First-principles data

mBJ gives BNT (NaBiTi2O6) in R3 (+1.2% isotropic strain within the (0001) plane) a directionally averaged hole effective mass (harmonic mean) of 2.857 m₀.

TM predicts that Al3 As1 N2 in I-4m2 (+1.5% isotropic strain within the (001) plane) has an average DOS within approximately ±0.2 eV of the Fermi level of 0.045 states/eV per atom, a total energy per atom referenced to zero strain of 1.496 meV/atom and a ⟨σ∥⟩ (tension positive) of 1.463 GPa.

HSE predicts that Al1 Mo8 in I4/mmm has a V/N of 15.3 Å³ per atom.

MACE-MPA-0 (machine-learned potential) gives Al2 Ba1 Nb1 O6 in I-42m (remark: without LO-TO splitting) a highest Γ-point phonon frequency of 672 1/cm.